First-principles data

r2SCAN gives intermetallic MgZrPd [P6̄2m, No. 189] a CIELAB lightness L* of 82, a redness (a*) of 3, a colour coordinate b* of 7 and a CIELAB chroma C* of 8. r2SCAN predicts that Zr₃NiRhAuZn₃ [P6̄, No. 174] has a CIELAB lightness L* of 81, a redness (a*) of -4, a colour coordinate b* of 4 and a CIELAB chroma C* of 5. r2SCAN predicts that intermetallic Sc₂RhAu₆ [C2/m, No. 12] has a CIELAB lightness L* of 79, a redness (a*) of -3, a colour coordinate b* of 5 and a CIELAB chroma C* of 5. r2SCAN predicts that Ca3Ga3Si2 [Cmcm] has a CIELAB lightness L* of 73, a redness (a*) of 1, a colour coordinate b* of -3 and a CIELAB chroma C* of 3.